Calculated properties

HfOS [R3m]
functional: HSE06 hybrid DFT
theoretical energy band gap: 2.95 eV

AlCdSbTe [Pmn2_1]
functional: r2SCAN+rVV10
K_0: 48 GPa

Ir2W5B14 [Cmcm]
functional: r2SCAN meta-GGA
density: 12.27 g cm⁻³
energy relative to the most stable decomposition products: -1 meV per atom
cohesive energy: 7.05 eV per atom
D(E_F): 0.17 per eV per atom

Na4GaAlTa2O10 [Pmc21], (101) surface
functional: r2SCAN meta-GGA
specific surface energy: 1.29 J/m²

Ti3Ru3As2P [P-62m], (10-11) surface
functional: r2SCAN+rVV10
vacuum work function: 3.86 eV

CuAlSeS [I212121]
functional: HSE06 hybrid DFT
theoretical smallest direct band-gap energy E_g,dir: 2.63 eV

ThCN [C2/m]
functional: HSE06 hybrid DFT
theoretical smallest direct band-gap energy E_g,dir: 2.91 eV

Sr3Eu3Mg2Si4O16 [P2/c], temperature: 300
functional: r2SCAN meta-GGA
remark: without scattering by spins
isotopically pure average lattice thermal conductivity at 300 K (r2SCAN, BTE): 1.34 W/m-K

BiRuTa [F-43m], (100) face
functional: r2SCAN+rVV10
specific surface energy: 2.02 J/m²

BiCdSr2As [Cmc2_1]
functional: r2SCAN+rVV10
formation energy per atom: -1.01 eV per atom

ordered Sn0.5Ge0.5Se [Cm], temperature: 900, bands: hse06, carriers: holes, doping: 19
functional: AMSET without the carriers' screening of phonons (r2SCAN's bands fitted to HSE06's, with spin-orbit coupling)
POP share of the total hole scattering rate at 900 K (pure crystal): 58 %
polar optical phonon scattering rate of holes in the pure crystal at 900 K: 96.7 per ps
AMSET-predicted p-type electrical conductivity at a carrier density of 10¹⁹ cm⁻³ and T = 900 K: 79 S/cm
S (AMSET, p = 10¹⁹ cm⁻³, T = 900 K): 284 uV/K

BiTlSe2 [Fd-3m]
functional: r2SCAN meta-GGA
modulus of rigidity: 23 GPa
modulus of elasticity: 58 GPa